Compound, Space group, Case, Functional, Remark, Result
MgGa2Te4, I-42m, "(101) surface, 10.7 Å film", HISS, -, ionization potential 6.15 eV
Al1 Mn1 Ni1 Ru1, "F-43m, no. 216", -, DFT (PBEsol), without LO-TO splitting, highest Γ-point phonon frequency 330 cm^-1